crystal & symmetry & system & functional & remark & result \\
\hline
the gas-phase dissociative ionization e⁻ + HfI4 → HfI3⁺ + I + 2 e⁻ & - & - & r2SCAN-D4//ωB97X-D3(BJ) & not checked against measurements & thermochemical threshold energy at 0 K 11.00 eV \\
amorphous phase of In-Ga-Zn-O with 3:1:2 cation stoichiometry & - & In atom (bonded to 6 O at 2.18 to 2.26 Å), no defects, quench #2 & HSE06 on r2SCAN geometries & such values missed their lab check, which had only other elements; a learned potential made the glass & quadrupole coupling C_Q of ¹¹⁵In 108 MHz \\
amorphous phase of In-Ga-Zn-O with 10:1:1 cation stoichiometry & - & O atom (bonded to 3 In and 1 Zn; 3.89 Å from the defect) at an O vacancy (charge +2; the missing O was bonded to 3 In and 1 Zn; nearest metals In at 2.5 Å, In at 2.5 Å, In at 2.6 Å, Zn at 2.7 Å and In at 3.3 Å) & r2SCAN & not checked against measurements; a learned potential made the glass; without the cell's charged background, about 0.2 eV higher per unit of positive charge; with the core hole its sign may differ & initial-state O 1s binding-energy shift (relative to its element's mean in the defect-free film) -0.21 eV; initial-state O 1s binding-energy shift (relative to the same atom without the defect) 0.10 eV \\
L11 PtCu & R-3m & - & r2SCAN + Boltzmann transport with electron-phonon scattering & this method missed its lab check & phonon-limited resistivity at 295 K (along a) 2.89 μΩ cm; phonon-limited resistivity at 295 K (along c) 4.68 μΩ cm; phonon-limited resistivity at 295 K (from the conductivity's mean over directions) 3.31 μΩ cm; electron mean free path at 295 K, as ρλ over the phonon-limited resistivity 26.3 nm \\
HBr adsorbed on hydroxylated wurtzite ZnO(0001) with 5.6 bridging OH per nm² & - & intact molecule, surface coverage 0.92 nm^-2 & r2SCAN+rVV10 & the slab has an unscreened polarization field; at best metastable, as a reacted form is lower in r2SCAN+rVV10; a bond of the surface opens & deformation energy of the surface 0.19 eV; deformation energy of the adsorbate 0.00 eV; interaction energy of the deformed adsorbate and surface -0.41 eV; nonlocal dispersion term of the adsorption energy -0.16 eV; zero-point energy change on adsorption 0.04 eV; highest harmonic wavenumber of the adsorbate 2531 cm-1 \\
chlorinated α-Al2O3(0001), with 5.1 terminal Cl and 5.1 bridging OH per nm² & - & band of the O-H stretch of OH bonded to three Al (7 modes per cell), 1.4 nm² cell & PBEsol & not checked against measurements & infrared intensity (per cell, field normal to the surface) 160 km/mol \\
HfCl₄/GaN(0001) with NH₂ and NH₃ on the top-layer Ga atoms in a 3:1 ratio & - & intact molecule, surface coverage 0.95 nm^-2 & RPBE-D3//r2SCAN+rVV10 & not checked against measurements; the slab has an unscreened polarization field & adsorption energy (negative if bound) -1.31 eV \\
clean Si-Co-Si trilayer-terminated CoSi₂(111) & - & surface Co atom (bonded to 7 Si, and to Si of the adsorbate; 0.5 Å below the adsorbate-free surface's top heavy atom) beside reacted SiH3(NMe2) (split into C2H8NSi (on Co and Si) and H (on Co and Si)), 0.91 nm⁻² coverage & r2SCAN ΔSCF on r2SCAN+rVV10 geometries & its lab check passed, but had no case like this; its calibration, in a metal, may not carry over; other products may be lower & core-level Co 2p3/2 binding energy (from the Fermi level, calibrated to one measured line) 778.77 eV \\
amorphous-phase InGaZnO₄ & - & one H2 molecule & rev-vdW-DF2 on r2SCAN+rVV10 geometries & not checked against measurements; a learned potential made the glass; for the intact gas, which may also react with the glass; in some cells a lower path may be missing, or the gas reacts beyond the saddle & barrier to permeation (highest point of the easiest path through the glass, relative to the free gas, median over 5 cells) 1.76 eV \\
clean TiN(100) & - & reaction SiMe3Cl → SiC3H9* + Cl* (SiMe3Cl = chlorotrimethylsilane), supercell area of 1.16 nm² & r2SCAN+rVV10 & its electronic state is in doubt & Si-N distance at the transition state (a bond that the reaction forms) 2.41 Å; Si-Cl distance at the transition state (a bond that the reaction breaks) 2.32 Å; lower bound on the transition state's imaginary frequency 197 cm-1 \\
baddeleyite (zirconium(IV) oxide) & - & tungsten substitutional on zirconium, spin-polarized, total moment 2 μB at charge state 0 and 3 μB at charge state -1 & r2SCAN & the host also self-traps holes; such energies were too low in their lab check & vertical emission energy if radiative (hole capture at charge -1) 2.92 eV \\
baddeleyite-type hafnium(IV) oxide & - & tantalum substitutional on hafnium & DD-RSH-CAM & this method missed its lab check on levels & emission width at 300 K (hole capture at charge 0) 0.68 eV \\